{"compound": "Na₂GaF₅", "space_group": "Cmcm", "method": "r²SCAN", "mean Bader charge (Na) [e]": 0.91, "mean Bader charge (Ga) [e]": 2.20, "mean Bader charge (F) [e]": -0.80}
{"compound": "Ba₂SrCu₃F₁₄", "space_group": "C2/c", "method": "r2SCAN shifted to the HSE06 gap", "refractive index at long wavelengths": 1.89, "electronic permittivity": 3.58, "birefringence at long wavelengths": 0.404, "birefringence at 589 nm": 1.416, "onset of direct absorption at 1 per μm [eV]": 1.97, "theoretical onset above band gap [eV]": 0.01}
{"compound": "Ca₃Ni₆Si₂", "space_group": "Im3̄m", "method": "r²SCAN", "bulk over shear modulus": 1.77, "longitudinal sound speed [km/s]": 5.95, "transverse sound speed [km/s]": 3.38, "mean sound speed [km/s]": 3.76, "Debye temperature [K]": 450, "minimum lattice thermal conductivity [W/(m K)]": 1.1}
{"compound": "PuGa₂", "space_group": "P6/mmm", "method": "r²SCAN", "density [g/cm³]": 10.5, "observed": "density = 9.77 g/cm³ (AlB2 type, X-ray)"}
{"compound": "C4H2OS4", "space_group": "P21/c", "method": "r2SCAN+rVV10", "hole mass (at 17° from a) [m_e]": 3.5, "hole mass (at 17° from the normal to the ab plane) [m_e]": 4.5, "hole mass (along b) [m_e]": 7.5}
{"compound": "La₂Ag₃Au", "space_group": "Pmm2", "method": "r²SCAN", "electrons per atom (filled shells, La 5d)": 2.2, "band centre from the Fermi level (filled shells, La 5d) [eV]": -2.20, "electrons per atom (filled shells, La 4f)": 0.2, "band centre from the Fermi level (filled shells, La 4f) [eV]": -1.97, "electrons per atom (filled shells, Ag 4d)": 9.8, "band centre from the Fermi level (filled shells, Ag 4d) [eV]": -5.03}
{"compound": "RbCaPu₂Cl₈", "space_group": "P2/m", "method": "HSE06", "theoretical gap of one spin [eV]": 6.60}
{"compound": "Ba₂Ga₃Al₅", "space_group": "P4̄m2", "method": "r²SCAN", "bulk modulus [GPa]": 55}
{"compound": "Ba₂MgPt₃Ge₄", "space_group": "P4̄m2", "method": "r²SCAN", "wavelength (dip in reflectance) [nm]": 410, "reflectance (dip in reflectance) [%]": 30}
{"compound": "Sc₄IrCu₃", "space_group": "P4/mmm", "method": "r²SCAN", "interband ε2 (0.5 eV)": 72, "interband ε2 (0.75 eV)": 29, "interband ε2 (1 eV)": 18, "interband ε2 (1.25 eV)": 9.1, "interband ε2 (1.5 eV)": 7.4, "interband ε2 (2 eV)": 8.8}
{"compound": "Pt₂Al₃", "space_group": "P3̄m1", "method": "r²SCAN", "wavelength (dip in reflectance) [nm]": 620, "reflectance (dip in reflectance) [%]": 38}
{"compound": "Rb₃NaAu₂Bi₂", "space_group": "Pm", "method": "r2SCAN shifted to the HSE06 gap with spin–orbit coupling", "refractive index at 589 nm (at 32° from a)": 2.82, "refractive index at 589 nm (along b)": 4.33, "refractive index at 589 nm (at 50° from c)": 4.38}